Simulation summary

CoPdAl<sub>2</sub> (No. 123) was studied in r²SCAN, where its magnetic polarization J equals 0.20 T and its spin polarization of the density of states at the Fermi level equals 19 %.

Within r2SCAN+rVV10, CeBiCl<sub>6</sub> (No. 12) is found to have a magnetic polarization J of 0.048 T.

Within r2SCAN+U, CsPuF<sub>5</sub> (No. 15) is found to have a magnetic polarization J of 0.25 T.

Co<sub>3</sub>Ni (No. 123) was studied in r²SCAN, where its magnetic polarization J equals 1.71 T and its spin polarization of the density of states at the Fermi level equals -65 %.

YVF<sub>7</sub> (No. 14) was studied in r2SCAN+U, where its magnetic polarization J equals 0.095 T.

Within r²SCAN, VNi<sub>3</sub>Rh (No. 8) is found to have a magnetic polarization J of 0.33 T and a spin polarization of the density of states at the Fermi level of -46 %.

Within r²SCAN, CoIr<sub>4</sub> (No. 166) is found to have a magnetic polarization J of 0.37 T and a spin polarization of the density of states at the Fermi level of -18 %.

Within r2SCAN+rVV10, Ba2Ag2US5 (C2/m) is found to have a magnetic polarization J of 0.093 T.

Sr4Ta3VO12 (Im-3m) was studied in r2SCAN+U, where its magnetic polarization J equals 0.090 T and its spin polarization of the density of states at the Fermi level equals -100 %.

Ca<sub>2</sub>Fe<sub>3</sub>Sb(PO<sub>4</sub>)<sub>6</sub> (No. 146) was studied in r2SCAN+U, where its magnetic polarization J equals 0.13 T.

Na2CrIr2S6 (C2/m) was studied in r²SCAN, where its magnetic polarization J equals 0.11 T and its spin polarization of the density of states at the Fermi level equals 69 %.

Cu<sub>3</sub>MnCr<sub>8</sub>Se<sub>16</sub> (No. 160) was studied in r²SCAN, where its magnetic polarization J equals 0.54 T and its spin polarization of the density of states at the Fermi level equals 70 %.

Mg<sub>2</sub>CdOsO<sub>6</sub> (No. 146) was studied in r²SCAN, where its magnetic polarization J equals 0.21 T and its spin polarization of the density of states at the Fermi level equals 100 %.

Co<sub>3</sub>OF<sub>5</sub> (No. 2) was studied in r2SCAN+U, where its magnetic polarization J equals 0.12 T.

RbLiUCl<sub>5</sub> (No. 15) was studied in r2SCAN+U, where its magnetic polarization J equals 0.13 T.

Hf<sub>3</sub>FeCo<sub>8</sub> (No. 160) was studied in r²SCAN, where its magnetic polarization J equals 0.95 T and its spin polarization of the density of states at the Fermi level equals -32 %.

Fe<sub>2</sub>CoPd<sub>3</sub> (No. 65) was studied in r²SCAN, where its magnetic polarization J equals 1.37 T and its spin polarization of the density of states at the Fermi level equals -63 %.

Within r²SCAN, RhSnF<sub>6</sub> (No. 2) is found to have a magnetic polarization J of 0.11 T.

KEuBr<sub>3</sub> (No. 148) was studied in r2SCAN+rVV10, where its magnetic polarization J equals 0.43 T.

Within r²SCAN, Ta<sub>2</sub>MnFe (No. 123) is found to have a magnetic polarization J of 0.18 T and a spin polarization of the density of states at the Fermi level of 61 %.

tetragonal CeMn2Si2 (I4/mmm, no. 139) was studied in r²SCAN, where its magnetic polarization J equals 0.14 T and its spin polarization of the density of states at the Fermi level equals 21 %.

Ba<sub>2</sub>UTiS<sub>6</sub> (No. 12) was studied in r2SCAN+rVV10, where its magnetic polarization J equals 0.094 T and its spin polarization of the density of states at the Fermi level equals 100 %.

Within r²SCAN, Fe<sub>2</sub>RhCu (No. 123) is found to have a magnetic polarization J of 1.61 T and a spin polarization of the density of states at the Fermi level of -48 %.

Within r²SCAN, HfCr<sub>2</sub> (No. 63) is found to have a magnetic polarization J of 0.014 T and a spin polarization of the density of states at the Fermi level of -5 %.

Ba<sub>7</sub>Sc<sub>7</sub>F<sub>34</sub> (No. 12) was studied in r²SCAN, where its magnetic polarization J equals 0.015 T.

Within r²SCAN, CrFe<sub>4</sub>Co<sub>10</sub>Ge<sub>5</sub> (No. 166) is found to have a magnetic polarization J of 1.41 T and a spin polarization of the density of states at the Fermi level of 100 %.

Within r²SCAN, orthorhombic Sc2US4 (Cmcm, no. 63) is found to have a magnetic polarization J of 0.24 T and a spin polarization of the density of states at the Fermi level of 8 %.

Within r2SCAN+U, MnF<sub>3</sub> (No. 150) is found to have a magnetic polarization J of 0.99 T.

Within r2SCAN+rVV10, CoCrSe<sub>4</sub> (No. 10) is found to have a magnetic polarization J of 0.27 T and a spin polarization of the density of states at the Fermi level of -7 %.

Within r2SCAN+U+rVV10, KCu<sub>4</sub>Cl<sub>7</sub> (No. 31) is found to have a magnetic polarization J of 0.086 T and a spin polarization of the density of states at the Fermi level of -100 %.

Within r²SCAN, Co<sub>4</sub>Ni<sub>4</sub>Pt (No. 139) is found to have a magnetic polarization J of 1.24 T and a spin polarization of the density of states at the Fermi level of -66 %.

NpIr<sub>2</sub>B<sub>2</sub>C (No. 139) was studied in r²SCAN, where its magnetic polarization J equals 0.53 T and its spin polarization of the density of states at the Fermi level equals 44 %.